Calculated properties

HSE06 predicts that N-on-O substitutional defect near the amorphous HfO$_2$/amorphous InGa$_3$Zn$_2$O$_8$ heterointerface (at a depth of 1.1 Å in amorphous HfO$_2$ from interface 1, 3-fold coordinated by Hf) (remark: one site in one model) has a net spin moment (charge state +1) of 0.00 μB, a length of the N atom's shortest bond, to O (charge state +1) of 1.524 Å and an intrinsic atomic orbital (IAO) charge of the N atom (charge state +1) of -0.69 e.

HSE06 gives interstitial oxygen close to the interface of o-Hf$_{0.5}$Zr$_{0.5}$O$_2$(100) with amorphous SiO$_2$ (3.0 Å into the orthorhombic Hf0.5Zr0.5O2 from interface 2, bonded to 1 Hf + 2 Zr at charge +1, bonded to 1 Hf + 2 Zr at charge -2) (remark: one site in one model; the defect moves or rebonds away from this site; its depth differs with its charge) a net spin moment (charge state +1) of 1 μB, a length of the O atom's shortest bond, to Zr (charge state +1) of 2.022 Å, an intrinsic atomic orbital (IAO) charge of the O atom (charge state +1) of -0.81 e and a largest Hirshfeld spin of one atom, on O (charge state +1) of 0.58 μB.

HSE06 gives a near-interfacial Ge_i defect in a heterostructure of HfO$_2$/SiO$_2$ on Si$_{0.75}$Ge$_{0.25}$(001) epitaxially strained to Si (7.0 Å into the Si0.75Ge0.25 from interface 4, the lower (001) face of Si0.75Ge0.25 against SiO2, bonded to 2 Ge + 4 Si at charge +2, bonded to 3 Si at charge -2) (remark: one site in one model) a net spin moment (charge state -1) of 1 μB, a length of the Ge atom's shortest bond, to Si (charge state -1) of 2.329 Å, an intrinsic atomic orbital (IAO) charge of the Ge atom (charge state -1) of -0.23 e and a largest Hirshfeld spin of one atom, on Ge (charge state -1) of 0.20 μB.

HSE06 predicts that an O vacancy near the interface of ZrO2/SiO2 on Si(001) (0.1 Å into the amorphous ZrO2 from interface 3, the second interface of SiO2 with ZrO2, at a site bonded to 1 Si + 2 Zr) (remark: one site in one model) has a net spin moment (charge state +1) of 1 μB, a shortest distance across the vacancy, Zr-Zr (charge state +1) of 3.20 Å and a largest Hirshfeld spin of one atom, on Zr (charge state +1) of 0.39 μB.

HSE06 predicts that a Ga vacancy with added 3 H near the interface of Al2O3 on GaN(0001) (0.8 Å into the GaN from interface 1, the Ga face, (0001), of GaN against Al2O3) (remark: one site in one model; the defect moves or rebonds away from this site; its depth differs with its charge) has a net spin moment (charge state +6) of 0.00 μB.

HSE06 predicts that an O vacancy near the interface of amorphous Al2O3 on ZnO(11-20) (2.3 Å into the ZnO from interface 1, at a site bonded to 4 Zn) (remark: one site in one model) has a net spin moment (charge state +1) of 1 μB, a shortest distance across the vacancy, Zn-Zn (charge state +1) of 3.15 Å and a largest Hirshfeld spin of one atom, on Zn (charge state +1) of 0.21 μB.

HSE06 predicts that a Si vacancy with added 2 H near the interface of pseudomorphic Si0.75Ge0.25 on Si(001) (at a depth of 3.4 Å in the Si from interface 1) (remark: one site in one model) has a net spin moment (charge state +1) of 1 μB and a largest Hirshfeld spin of one atom, on Si (charge state +1) of 0.46 μB.

HSE06 gives In-on-Hf substitutional defect near the amorphous HfO$_2$/amorphous In$_3$GaZn$_2$O$_8$ heterointerface (at a depth of 0.0 Å in amorphous In$_3$GaZn$_2$O$_8$ from interface 1, 6-fold coordinated by O) (remark: one site in one model) a net spin moment (charge state +1) of 0.00 μB, a length of the In atom's shortest bond, to O (charge state +1) of 2.070 Å and an intrinsic atomic orbital (IAO) charge of the In atom (charge state +1) of 1.16 e.

HSE06 predicts that carbon interstitial near the heterointerface of an amorphous Al$_2$O$_3$ film on amorphous InGaZn$_4$O$_7$ (depth 1.8 Å in amorphous InGaZn$_4$O$_7$ measured from interface 1, bonds to 3 O in the +4 charge state and to 1 O and 2 Zn in the 0 state) (remark: one site in one model) has a net spin moment (charge state +1) of 1 μB, a length of the C atom's shortest bond, to O (charge state +1) of 1.198 Å, an intrinsic atomic orbital (IAO) charge of the C atom (charge state +1) of -0.27 e and a largest Hirshfeld spin of one atom, on C (charge state +1) of 0.39 μB.

HSE06-D3(BJ) on r²SCAN+rVV10 geometries gives one F atom on free-standing graphene with a divacancy rebuilt as three pentagons and three heptagons (activated complex for permeation) (remark: bonds of the sheet break open; the spin state depends on the k-mesh) a net spin moment of 1 μB.

HSE06 gives N on O's site near the interface of amorphous HfO2 on amorphous InGaZn4O7 (1.7 Å into the amorphous HfO2 from interface 2, at a site bonded to 3 Hf) (remark: one site in one model) a net spin moment (charge state +5) of 0.00 μB, a length of the N atom's shortest bond, to O (charge state +5) of 1.207 Å and an intrinsic atomic orbital (IAO) charge of the N atom (charge state +5) of 0.32 e.

r²SCAN+rVV10 predicts that free-standing monolayer 1H-MoS2 with a vacancy of one Mo and three of its S neighbours (cut from the upper face) (77 sheet atoms per periodic cell) (remark: the defect has reconstructed, with an atom moved to another site) has a net spin moment of 0.00 μB, a radius of the widest straight channel through the sheet (to the nuclei) of 1.73 Å and a largest displacement of an atom as the defect relaxes of 2.44 Å.

HSE06 gives an adatom of N on free-standing monolayer 1T-ZrSe2 (remark: the same atoms are lower as another defect; such sites, shapes and spins missed their lab check) a net spin moment (charge +1) of 0.0 μB, a distance from the N atom to its nearest neighbour, Se (charge +1) of 1.90 Å, a height of the N atom above the sheet's outer atomic plane (charge +1) of 0.34 Å, a Bader charge of the N atom (charge +1) of -1.12 e, a net spin moment (charge 0) of 1 μB and a distance from the N atom to its nearest neighbour, Se (charge 0) of 1.81 Å.

HSE06+D3(BJ) predicts that V_O near the a-Al$_2$O$_3$/1L-MoS$_2$ interface (at a depth of 3.8 Å in amorphous Al$_2$O$_3$ from interface 2, 3-fold coordinated by Al) (remark: one site in one model) has a net spin moment (charge state +1) of 1 μB, a shortest distance across the vacancy, Al-Al (charge state +1) of 3.23 Å and a largest Hirshfeld spin of one atom, on Al (charge state +1) of 0.44 μB.

HSE06 predicts that an O vacancy with added S near the interface of amorphous ZrO2 on amorphous Al2O3 (0.1 Å into the amorphous Al2O3 from interface 1) (remark: one site in one model) has a net spin moment (charge state +1) of 1 μB, a length of the S atom's shortest bond, to Al (charge state +1) of 2.265 Å, an intrinsic atomic orbital (IAO) charge of the S atom (charge state +1) of -0.08 e and a largest Hirshfeld spin of one atom, on S (charge state +1) of 0.64 μB.

HSE06 gives C on Si's site with added F near the interface of nitrided SiO2 on the polar faces of 4H-SiC (interface 1 of nitrided SiO$_2$ on Si-face 4H-SiC (0001), 3.2 Å into the 4H-SiC) (remark: one site in one model; the passivant doesn't stay bonded at the defect) a net spin moment (charge state +1) of 0.00 μB.